First-principles data

| formula | symmetry | system | theory | remark | result |
|---|---|---|---|---|---|
| gaseous YFCl2⁻ | - | doublet, anion of: dichlorofluoroyttrium | ωB97X-D3(BJ) | - | ZPE 0.089 eV |
| the gas-phase dissociative electron attachment e⁻ + AlH2(NCO) → AlH(NCO)⁻ + H | - | - | r²SCAN-D4//ωB97X-D3(BJ) | not checked against measurements | thermodynamic energy threshold E_thr at 0 K 1.98 eV |
| Mo/W₂N/Mo sandwich with bcc (110) leads and ~10 Å of melt-quenched W₂N | - | lowest total energy among 3 small samples, stack order bottom → top, close-packed rows aligned parallel | DFT-PBEsol | the same calculation in r2SCAN missed its lab check; a learned potential made the glass; the film has reacted with the leads | rigid work of separation at the weakest rigid cut 5.29 J/m2; relaxed work of separation at the weakest rigid cut 4.22 J/m2; unrelaxed W_ad, lower Mo/W₂N 5.39 J/m2; rigid work of separation between the W₂N and the upper Mo 5.89 J/m2 |
| titanium nitride | No. 225 | [111] tensile test under a steady hydrostatic tensile preload of 2 GPa, otherwise free to deform, stress and strain zeroed after preloading | DFT-r2SCAN | past the first instability in r2SCAN | lateral strain ε_lat parallel to [11̄0] at 15% axial extension -2.6 %; lateral strain ε_lat parallel to [11̄0] at 17.5% axial extension -2.8 %; lateral strain ε_lat parallel to [11̄0] at 20% axial extension -3.0 %; lateral strain ε_lat parallel to [11̄0] at 22.5% axial extension -3.2 %; lateral strain ε_lat parallel to [11̄0] at 25% axial extension -3.3 %; lateral strain ε_lat parallel to [11̄0] at 27.5% axial extension -3.4 % |
| wurtzite AlN(0001) capacitor with short-circuited Pt(111) electrodes | - | thickness 16 cation planes, fcc-Pt strained in plane to the ferroelectric, atomically sharp interfaces, monodomain, plane index increasing along P | r²SCAN+rVV10 | not checked against measurements; an electrode reconstructed | out-of-plane polar displacement of cations relative to anions in cation layer 13 0.59 Å; out-of-plane polar displacement of cations relative to anions in cation layer 14 0.59 Å; out-of-plane polar displacement of cations relative to anions in cation layer 15 0.59 Å; out-of-plane polar displacement of cations relative to anions in cation layer 16 0.63 Å |
| InGaZnO₄ in the amorphous state | - | O atom (bonded to 1 In, 1 Ga and 2 Zn; 3.40 Å from the defect) at an O vacancy holding one H (charge +1; as H on metal; the missing O was bonded to 2 In and 2 Zn; nearest metals In at 2.0 Å, Zn at 2.2 Å, Zn at 2.2 Å, In at 2.6 Å and Zn at 3.2 Å) | LAK on r²SCAN geometries | such values missed their lab check; a learned potential made the glass | ¹⁷O quadrupole coupling constant (C_Q) -3.00 MHz |
| O-loss channel forming PBr₂⁻ in DEA to gaseous POBr₂ | - | - | ωB97M-V//ωB97X-D3(BJ) | not checked against measurements | thermodynamic energy threshold E_thr at 0 K 2.97 eV |
| pristine copper (111) substrate | - | C atom (in CH3Cl2Si; bonded to 3 H and Si) of reacted SiMeCl3 (split into CH3Cl2Si (on Cu) and Cl (on Cu)), θ = 1.14 nm⁻² | RPBE ΔSCF on r²SCAN+rVV10 geometries | not checked against measurements; other products may be lower | core-level C 1s binding-energy shift (relative to C bonded to 3 H and Si in gaseous SiMeCl3, after adding the adsorbate-free surface's work function) -2.33 eV |
| Al vacancy on Al/Nb-terminated D022 Al3Nb(112) | - | ideal bulk termination | DFT-r2SCAN | not checked against measurements; its lowest form is Nb vacancy plus Nb on Al's site; uses lower magnetic states in which it wasn't relaxed | effective formation energy, measured from the perfectly stoichiometric bulk crystal at 300 °C 1.53 eV |
| Σ83 (735)[11-2] symmetric tilt grain boundary in fcc Rh | - | - | LAK + Landauer transport | the same calculation in r2SCAN missed its lab check | area-normalized resistance 0.462 fΩ m²; mean reflection coefficient for electrons 51.5 %; conductance per area from the Landauer formula 1.116 ×10¹⁵ S/m² |
| hydroxylated monoclinic HfO2(-111), with 2.3 terminal OH and 2.3 bridging OH per nm² | - | band of the umbrella of CH3 bonded to Si (3 modes per cell) at the reacting site after the step O-H* + SiMe3(NMe2) → O-SiMe3* + HNMe2, 1.3 nm² cell | r²SCAN+rVV10 | such values missed their lab check in r2SCAN+rVV10; the product may have lower forms | minimum harmonic wavenumber among the band's modes 1261 cm^-1; upper end of the band's harmonic frequency range 1271 cm^-1; harmonic vibrational frequency for an electric field normal to the surface 1270 cm^-1; harmonic vibrational frequency (E ∥ surface) 1263 cm^-1 |
| c-C5H5(a) → c-[CCHCHCHCH](a) + H(a) on Mo(110) | - | - | harmonic transition-state theory on r²SCAN+rVV10//rev-vdW-DF2 | the same calculation in rev-vdW-DF2 missed its lab check on barriers | 200 °C forward rate constant, log10(k/s⁻¹) 6.2; 300 °C forward rate constant, log10(k/s⁻¹) 7.4; 400 °C forward rate constant, log10(k/s⁻¹) 8.2; lg(k_rev/s⁻¹) at 300 °C, site-normalised, unit coverages 3.0 |
| Ru(0001) precovered with 1/4 ML O in hcp hollow sites (2×2) after adsorption of 7.9 F atoms per nm² | - | 1.01 nm^2 surface supercell | r²SCAN+rVV10 | from a provisional projection | ICOHP_avg of unbroken back bonds to O and Ru (pre-modification, surface Ru that bonds to 1 added F) -1.64 eV; average ICOHP per intact back bond to O or Ru on the modified surface, for surface Ru coordinated by 1 added F -1.59 eV |
| the reaction Co(CH2CHCH2)(CO)3* + H* → Co(CO)3* + CH3CHCH2* on Si-terminated CoSi2(111) | - | - | r²SCAN+rVV10//rev-vdW-DF2 | this method puts whole depositions too far uphill; an adsorbed state has a lower form, perhaps behind a barrier | reaction energy for separately adsorbed reactants and products -1.72 eV |
| tungsten interstitial in amorphous Cu₅₀Ta₅₀ | - | initially placed in the largest voids and relaxed, averaged over sites | DFT-r2SCAN | this method missed its lab check; a learned potential made the glass; single hops understate the barrier to diffusion | minimum single-hop barrier 1.34 eV |
| a 4-atom Cu cluster on monolayer 1T-SnS2 | - | lowest form found, unreacted with the surface | rev-vdW-DF2 | the same calculation in r2SCAN+rVV10 missed its lab check; rests on an intact structure that is metastable against reacting with the surface; the flat form isn't level | island binding energy per atom with respect to well-separated adatoms (> 0 if bound) -0.37 eV; E_f/atom, referenced to the bulk metal 1.03 eV; energy released per atom on forming the adsorbed cluster from free gas-phase atoms (positive if exothermic) 2.57 eV; energy to split into supported clusters of 2 and 2 atoms -0.75 eV |
| OH-containing amorphous SiO₂ (OH/Si molar ratio 1/6, cell composition Si₃₆O₇₅H₆) | - | reaction Si-OH + H2 → Si-H + H2O of one molecule with one Si-OH bond, at one 1.62 Å bond picked as typical, with the attacked Si bonded to 4 O, and the leaving O to 1 H and 1 Si at an angle of 124° to the bond, at the transition state | r²SCAN+rVV10 | the glass is a bond-switching model | Bader effective charge of the Si being attacked 3.21 e; Bader charge q(O) of the leaving atom -1.36 e; Bader charge of the molecule-derived attacking H -0.56 e; QTAIM charge of the transferred H atom 0.53 e |
| the aqueous cleavage of the In-N bond of In(OH)2(H2O)-NH2 (a cluster model of InN) by H3PO4 | - | 3 further explicit waters, etchant at 1 mol/L, a path on which the metal first binds the new group | LC-ωPBE-D3(BJ)/SMD//B3LYP-D4 | this method missed its lab check; the change with temperature is unreliable; the metal has fewer neighbors than in many solids, so may react far more easily than its film; the metal may hold too few waters; ωB97M-V's barriers on metals are below measured ones | log10 of the Eyring rate constant per bond (s⁻¹) at 80 °C and 1 M etchant 3.4; log10 of the Eyring rate constant per bond (s⁻¹) at 160 °C and 1 M etchant 5.1 |
| zinc-blende indium phosphide | No. 216 | nitrogen replacing phosphorus (NP), lowest formation energy configuration for each q | DFT-HSE06 | - | relaxation volume in charge state 0 -25.6 Å^3; biaxial strain coefficient of the formation energy, (001) plane, tensile strain positive, charge state q = 0 103 meV/%; strain derivative of the defect formation energy under uniaxial tension along [110], charge state 0 51 meV/% |
| 4H-silicon carbide | - | copper replacing silicon (CuSi), 4H structure, hexagonal Si lattice site, charge-neutral, spin moment 3 μ_B | PBEsol (partly with r²SCAN force constants) + T-matrix | not checked against measurements; leaves out scattering by the defect's spin or reorientation; from a small supercell, whose images affect the defect strongly | phonon frequency at the scattering resonance 5.0 THz |
| alpha-Al2O3 | R-3c | P on Al's site, charge +1, spin 1/2, about C3 symmetry | PBEsol on HSE06 geometries | this charge is never the stable one | total net spin on aluminum atoms 0.03 electrons; total net spin on oxygen atoms 0.53 electrons; total net spin on phosphorus atoms 0.44 electrons |
| hydroxylated β-Ga2O3(010), with 5.8 terminal OH and 5.8 bridging OH per nm² | - | reaction O-H* + AlMe2(OiPr) → O-AlMe(OiPr)* + CH4 (first ligand exchange), 1.37 nm² cell | r²SCAN+rVV10 | not checked against measurements | pre-reaction adsorption energy, negative when bound -2.22 eV; energy of the separated products relative to the separated reactants -3.65 eV; reaction energy at the most stable site found, from separated reactants to separated products -3.94 eV; reaction energy to the adsorbed product state, referenced to the separated reactants, before desorption -3.78 eV; desorption energy of the gas-phase product 0.13 eV |
| CH₃C(CH)OH* on Ir(211) | - | - | optB88-vdW//rev-vdW-DF2 | the same calculation in rev-vdW-DF2 missed its lab check | formation energy E_f with respect to gaseous CH₄, H₂O and H₂ 1.64 eV |
| SiH2(NEt2)2 adsorbed on Si(100)-(2×1), with one Cl on each dimer atom | - | molecular adsorption, coverage 0.42 nm⁻² | r²SCAN+rVV10 | - | deformation energy of the surface 0.00 eV; adsorbate contribution to the deformation energy 0.01 eV; interaction term of the adsorption energy, with adsorbate and surface in their deformed geometries -0.52 eV; non-local van der Waals contribution to the adsorption energy -0.39 eV |
| a-Ta₂O₅ with an OH site density of 4.7 sites/nm² | - | reaction O-H* + Mo(NtBu)2(NMe2)2 → O-Mo(NtBu)(NHtBu)(NMe2)2* (Mo(NtBu)2(NMe2)2 = bis(tert-butylimido)bis(dimethylamido)molybdenum), simulation cell cross-section 1.27 nm² | r²SCAN+rVV10 | one patch of a glass that a learned potential made; the slab has a lower form | H-N distance of the bond formed in the reaction, in the product geometry 1.02 Å; Mo-O distance of the bond formed in the reaction, in the product geometry 2.18 Å |
| NbN/Hf₀.₅Zr₀.₅O₂/NbN capacitor (polar Pca2_1 (001) film, (110) electrodes, short-circuited) | - | film thickness 8 cation planes, ordered cation arrangement, misfit strain taken up by rock-salt NbN, sharp interfaces, no domain walls, P measured from cubic fluorite | r²SCAN+rVV10 | not checked against measurements | electrode ε_2 (lower principal value, matched to film, tensile +) -2.7 %; maximum in-plane principal strain applied to the electrode to match the film (positive for tension) -1.0 % |
| (Ca, Ti) co-doped layered hexagonal AlN with 16.7% Ca and 16.7% Ti on the cation sites, layers held flat | - | σ = 0, single SQS configuration, Al₃₂Ca₈Ti₈N₄₈ | r²SCAN+rVV10 | - | volume per cation site 21.97 Å^3; ratio of lattice constants c/a 1.258 |
| the aqueous cleavage of the Si-Si bond of SiF-Si at a corner of a ten-atom cage cut from silicon and capped with H, as on a (111) face (a cluster model of silicon) by OH⁻ | - | 3 further explicit waters, etchant at 1 mol/L, associative path | PBE0-D3(BJ)/SMD//B3LYP-D4 | this method missed its lab check; the change with temperature is unreliable | log10 of the Eyring rate constant per bond (s⁻¹) at 80 °C and 1 M etchant 3.6 |
| initially bare Pt(111), after adsorbing 7.5 I per nm² | - | removal of one surface atom as PtI4(g), 0.80 nm² cell | RPBE//r²SCAN+rVV10 | not checked against measurements; a rebuilt layer, which a real surface needn't reach; an upper bound | lowest-energy removal cost among the sites examined, any ligands taken off the surface 2.37 eV |
| P21/c Hf₀.₅Zr₀.₅O₂ co-doped with 12.5% La and 6.25% Ge on the cation sublattice, charge-compensated by vacancies on 3.12% of O sites | - | σ = 0, single SQS configuration, Hf₁₃Zr₁₃La₄Ge₂O₆₂ | r²SCAN+rVV10 | - | average dynamical charge of La, Born (transverse) 4.30 e; average dynamical charge of Hf, Born (transverse) 5.14 e; average dynamical charge of Zr, Born (transverse) 5.21 e; average dynamical charge of Ge, Born (transverse) 4.26 e; average dynamical charge of O, Born (transverse) -2.59 e |
| amorphous In-Zn oxide (In:Zn = 1:2) | - | In atom (bonded to 5 O at 2.01 to 2.27 Å), defect-free, quenched sample 2 | LAK on r²SCAN geometries | such values missed their lab check, which had only other elements; a learned potential made the glass | nuclear quadrupole interaction constant C_Q(¹¹⁵In) -204 MHz |
| SiF₂CH₃(ads) → CH₃(ads) + SiF₂(ads) on IrSi(011) with Si termination, axes b < a < c | - | - | harmonic transition-state theory on r²SCAN+rVV10//rev-vdW-DF2 | the same calculation in rev-vdW-DF2 missed its lab check on barriers | 200 °C forward rate constant, log10(k/s⁻¹) 6.6; 300 °C forward rate constant, log10(k/s⁻¹) 7.7; 400 °C forward rate constant, log10(k/s⁻¹) 8.5; lg(k_rev/s⁻¹) at 300 °C, site-normalised, unit coverages 1.8 |